Calculated properties

dissociative attachment process e + AuI2 → I⁻ + AuI in the gas phase by B2GP-PLYP-D3(BJ)//ωB97X-D3(BJ) (remark: not checked against measurements; includes a large, rough spin-orbit shift) -> thermochemical threshold energy at 0 K -0.95 eV
surface-hydroxylated m-HfO2(-111) (2.3 OH_t and 2.3 OH_br per nm²), F atom (bonded to Hf of the surface; accepting an H bond from O) of reacted NF3 (split into FN (on O) and 2 × F (on Hf)), coverage 0.76 per nm² by HSE06 ΔSCF on r2SCAN+rVV10 geometries (remark: its lab check passed, but had no case like this; other products may be lower) -> core-level F 1s binding energy (from the vacuum level of the adsorbate-free surface, calibrated to one measured line) 688.52 eV
bond-breaking step that turns adsorbed Hf(NH2)I into adsorbed Hf(NH)I plus hydrogen adatom on Hf/N-terminated HfN(100) by RPBE//rev-vdW-DF2 (remark: this method puts whole depositions too far uphill; the program warned about an electronic state) -> reaction energy (each species adsorbed separately) -0.44 eV
a-InGaZnO4 (cooling rate 270 K/ps), Zn atom (neighbours O at 1.93, 1.97 and 1.98 Å; nearest metal Ga at 2.93 Å; 1.94 Å from the defect) at an O vacancy (charge +1; the missing O was bonded to 1 In and 2 Zn; nearest metals Zn at 1.9 Å, Zn at 2.0 Å, In at 2.7 Å, Ga at 3.6 Å and Zn at 3.6 Å) by LAK on r2SCAN geometries (remark: a learned potential made the glass; this form is never the stable one in HSE06) -> net s spin on the atom (in its PAW sphere) 0.056 electrons, net p spin on the atom (in its PAW sphere) 0.048 electrons, net d spin on the atom (in its PAW sphere) 0.000 electrons